Calculated properties

r2SCAN predicts that chalcopyrite AgAlS2 (space group I-42d) (+2% uniaxial strain along [001]) has an E(ε) − E(0) of 0.919 meV per atom and a σ (uniaxial, tension positive) of 0.714 GPa.